| formula | symmetry | functional | absorption cross section per particle volume (C<sub>abs</sub>/V) for a small sphere immersed in water, 400 to 700 nm [μm²/μm³] | absorption cross section per particle volume (C<sub>abs</sub>/V) for a small sphere immersed in water, 700 to 1350 nm [μm²/μm³] |
|---|---|---|---|---|
| Co<sub>3</sub>IrTe<sub>8</sub> | #12 | r2SCAN+rVV10 | 18 | 6.5 |
| Pt<sub>3</sub>Ag<sub>2</sub>Au | #164 | r²SCAN | 20 | 4.0 |
| TiCoRhCu | Pmmm | r²SCAN | 7.8 | 2.2 |
| Pd<sub>2</sub>Au<sub>4</sub>Bi<sub>3</sub> | #12 | r²SCAN | 13 | 4.9 |
| Ti<sub>3</sub>NiIr<sub>2</sub>InAl<sub>2</sub> | #38 | r²SCAN | 11 | 2.7 |
| Sc<sub>3</sub>AgO | #221 | r²SCAN | 21 | 6.1 |
| ScMgNiRu | #216 | r²SCAN | 20 | 5.6 |
| ZnGa<sub>4</sub>Al<sub>4</sub> | #139 | r²SCAN | 2.1 | 0.66 |